Calculated properties

compound & system & functional & remark & Si-S distance (Si with 5 neighbors) [Å] & shortest Si-Se distance (Si with 5 neighbors) [Å] & longest Si-Se distance (Si with 5 neighbors) [Å] & Si-S distance (Si with 3 neighbors) [Å] & Si-Se distance (Si with 3 neighbors) [Å] \\
\hline
SnS-type Janus monolayer Si$_2$SSe having Si–S atoms on the top face and Si–Se atoms on the bottom face & polar input structure, geometry optimized & r2SCAN+rVV10 & not checked against measurements; another form is lower than the polar one & 2.32 & 2.41 & 3.56 & 2.31 & 2.48 \\